DFT results

## trigonal MnReSb2Yb in P3m1, trigonal, pressurized to 2 GPa
MS2 results
remark: 4f moments left out
electronic density of states near the Fermi level (within about 0.2 eV): 0.449 states/eV per atom
DOS spin polarization near E_F: 44.26 %
largest local magnetic moment (spin contribution): 2.562 Bohr magnetons